[rev-vdW-DF2//r²SCAN+rVV10] F-covered Ru(10-10) at a coverage of 17.4 F atoms/nm², starting from the clean surface, removal of one surface atom as RuF5(g), 0.92 nm² surface cell (remark: not checked against measurements; a rebuilt layer, which a real surface needn't reach; an upper bound; its electronic state is in doubt; r2SCAN+rVV10's magnetism here may be an artefact): removal energy at the easiest site found, with any ligands taken from the surface = 1.62 eV
[rev-vdW-DF2//r²SCAN+rVV10] initially bare Au(111), after adsorbing 3.4 O per nm², removal of one surface atom as Au(g), 0.87 nm² cell (remark: not checked against measurements; a rebuilt layer, which a real surface needn't reach; an upper bound): removal energy at the easiest site found, with any ligands taken from the surface = 3.54 eV
[rev-vdW-DF2//r²SCAN+rVV10] S-adsorbed Si(100) (θ = 0.8 S/nm², clean starting surface: p(2×2), buckled dimers), removal of one surface atom as Si(g), 1.18 nm² surface cell (remark: not checked against measurements; an upper bound): removal energy at the easiest site found, with any ligands taken from the surface = 4.51 eV
[RPBE//r²SCAN+rVV10] initially clean GaN(10-10) with 6.1 nm⁻² of N replaced, each by 3 F, removal of one surface atom as GaF3(g), 0.99 nm² surface cell (remark: not checked against measurements; a rebuilt layer, which a real surface needn't reach; an upper bound): removal energy at the easiest site found, with any ligands taken from the surface = 0.16 eV
[r²SCAN+rVV10] reconstructed hydroxylated tetragonal SrTiO3(001) with SrO termination, μ2-OH bridging two Sr plus lattice OH, after substitution of 5.0 OH/nm² by F, removal of one surface atom as SrF2(g), 1.21 nm² surface cell (remark: not checked against measurements; an upper bound): removal energy at the easiest site found, with any ligands taken from the surface = 4.31 eV